r²SCAN run on Ag2SrP4O12 [P4/nbm, #125] finished: formation energy per atom = -2.20 eV atom⁻¹
r2SCAN+rVV10 run on CaFr2Te2 [Ibam, #72] finished: d_NN(Ca–Te) = 3.04 angstrom, d_NN(Fr–Te) = 3.87 angstrom
r²SCAN run on Pd2VTe4 [C2/m] finished: number of electrons in occupied 5p states per Te atom = 4.2, occupied Te 5p band center relative to the Fermi level = -3.56 eV
r²SCAN run on CaZnSi2 [Cmcm] finished: free-carrier plasma frequency = 4.64 eV, Fermi velocity v_F (rms) = 8.33 ×10⁵ m/s, bulk resistivity × electron mean free path = 21.1 ×10⁻¹⁶ Ω m², minimum plasma energy ħω_p = 1.92 eV, maximum Drude plasma frequency = 5.64 eV, ρλ product along the best axis = 15.2 ×10⁻¹⁶ Ω m²
r²SCAN run on Ca3Rh2Zn9 [Immm] finished: free-carrier plasma frequency = 3.95 eV, Fermi velocity v_F (rms) = 4.92 ×10⁵ m/s, bulk resistivity × electron mean free path = 17.0 ×10⁻¹⁶ Ω m², minimum plasma energy ħω_p = 2.81 eV, maximum Drude plasma frequency = 5.20 eV, ρλ product along the best axis = 10.3 ×10⁻¹⁶ Ω m²
HSE run on VSrSiO5 [C2/c, #15] finished: maximum magnitude of the atomic-sphere moment μ(V) = 0.78 μ_B
r²SCAN run on Ru2Ca2CAs2 [C2/m, #12] finished: free-carrier plasma frequency = 3.51 eV, Fermi velocity v_F (rms) = 4.25 ×10⁵ m/s, bulk resistivity × electron mean free path = 18.9 ×10⁻¹⁶ Ω m², minimum plasma energy ħω_p = 1.99 eV, maximum Drude plasma frequency = 4.49 eV, ρλ product along the best axis = 12.8 ×10⁻¹⁶ Ω m²
r²SCAN run on MnCuLaSe3 [P2_1/m, #11] finished: mean atoms-in-molecules (AIM) charge on La = 1.81 e, mean atoms-in-molecules (AIM) charge on Cu = 0.30 e, mean atoms-in-molecules (AIM) charge on Mn = 1.20 e, mean atoms-in-molecules (AIM) charge on Se = -1.10 e